Q: What does DD-PBE0 on HSE06 geometries give for interstitial H next to interstitial O in InGaZnO4 [P2/m] (Ga and Zn ordered in rows, charge 0, spin 1/2, about C1 symmetry) (remark: this charge is never the stable one)?
A: The net spin magnetization summed over all Ga sites is -0.01 electrons, the net spin magnetization summed over all H sites is 0.00 electrons, the net spin magnetization summed over all In sites is 0.00 electrons, the net spin magnetization summed over all O sites is 1.00 electrons and the net spin magnetization summed over all Zn sites is 0.01 electrons.

Q: What does DD-PBE0 on HSE06 geometries give for a Na dopant on a Ga site in monoclinic Ga₂O₃ (defect charge -1, S = 1/2, Ga position (6 × O, d_avg = 2.00 Å), ~C1 point symmetry)?
A: The net spin magnetization summed over all Ga sites is -0.01 electrons, the net spin magnetization summed over all Na sites is 0.00 electrons and the net spin magnetization summed over all O sites is 1.01 electrons.